{"formula": "the aqueous cleavage of the Hf-N bond of Hf(NH2)3-NHHf(NH2)3 (a cluster model of a nitrogen-rich nitride of Hf) by HF2⁻", "case": "3 further explicit waters, etchant at 1 mol/L, a path on which the metal first binds the new group", "xc": "r2SCAN-D4/SMD//B3LYP-D4", "remark": "this method missed its lab check; includes the metal's uptake of water; the metal may hold too few waters; forms with a further bridge, which can be much lower, were left out", "ΔGRC relative to isolated reactants (T = 25 °C) [kJ mol⁻¹]": -326.5, "ΔG of the first intermediate (bond unbroken, new non-aqua ligand on the metal) vs. separated reactants at 25 °C [kJ mol⁻¹]": -392.3, "relative free energy of TS2 at 25 °C (Hf-F bond formation, separated reactants taken as zero) [kJ mol⁻¹]": -346.6, "G_rel of intermediate 2 after coordination of a new non-water ligand to the metal and before bond cleavage (25 °C, reference: separated reactants) [kJ mol⁻¹]": -413.5, "ΔG‡ for H transfer via TS3 measured from the separated reactants at 25 °C [kJ mol⁻¹]": -406.6, "Gibbs free energy of the third intermediate (bond intact, new non-water ligand on the metal) relative to the separated reactants at 25 °C [kJ mol⁻¹]": -417.6}
{"formula": "aqueous cleavage of the Si-O bond of C8H24O4Si4 (SMILES C[Si]1(C)O[Si](C)(C)O[Si:1](C)(C)[O:2][Si](C)(C)O1, between its mapped atoms) by acid hydrolysis with H3O⁺", "case": "3 further explicit waters, etchant at 1 mol/L, associative path", "xc": "r2SCAN-D4/SMD//B3LYP-D4", "remark": "this method missed its lab check; probably too high, as the hydronium must stay beside the bond", "free energy of activation ΔG_act (25 °C, max. rise from reactants or any prior minimum) [kJ mol⁻¹]": 99.7, "log₁₀(k_TST/s⁻¹) per bond (25 °C, [etchant] = 1 M)": -4.7}